Calculated properties

Compound & Space group & Case & Functional & Remark & Result & experiment \\
\hline
Pd2Zn3Al2 & C2/m & - & BLYP & doubtful: it includes the strain energy of another functional's geometry & E_f -0.4 eV per atom & - \\
Ca2Rh6B (calcium rhodium boride) & Fm-3m & (111) slab, 4.7 Å film & LDA & doubtful: it includes the strain energy of another functional's geometry & surface energy 1.8 J/m² & - \\
Ge3Sn3Pb2 & C2 & - & SevenNet-l3i5 (machine-learned potential) & - & bulk elastic modulus 40 GPa & - \\
cuprite Cu2O(311) surface & - & 5.1 Å film & HISS & doubtful: it includes the strain energy of another functional's geometry & surface energy 0.8 J/m² & - \\
TaNbFe2B2 (tantalum niobium iron boride) & Amm2 & neutral missing B atom (v_B) (site 1 of 2), 30-atom cell & HISS & - & density of electronic states g(E) within roughly 0.4 eV on either side of the Fermi level 0.246 states/eV per atom; spin polarization ratio near the Fermi energy -17.45 %; net spin magnetization integrated over the cell 24.3 μ_B; largest on-site spin moment 3.057 μ_B & - \\
MnFeB3 (manganese iron boride) & Cmcm & (001) slab, 5.9 Å film & PBEsol & - & calculated band gap 0.0 eV & - \\
Hf3RuZn2 intermetallic & P4/mmm & (110) slab, 9.1 Å film & PBEsol & - & surface energy 2.0 J/m² & - \\
Nb3Ir intermetallic & Pm-3n & W substituting for Ir (W_Ir), 1 in 8 & HSE06 & doubtful & substitution energy E_sub 2.1 eV & - \\
TiNbC (titanium niobium carbide) & R-3m & - & PBEsol & - & density of electronic states g(E) within roughly 0.4 eV on either side of the Fermi level 0.644 states/eV per atom & - \\
Y2BiSbO8(010) surface & Cmmm & 3.6 Å film & r2SCAN & - & ionisation energy 6.2 eV & - \\
SrCu2GeS4 & P3221 & neutral S-on-Cu antisite, 24-atom cell & mBEEF & - & calculated widest gap in the density of states around E_F 1.662 eV; calculated E_LUMO − E_HOMO 0.000 eV & undoped SrCu2GeS4 (trigonal): band gap 2.8 eV \\
EuIrSn2 & Cmcm & (010) surface, 16.5 Å film & HSE06 & - & electron work function 2.9 eV & - \\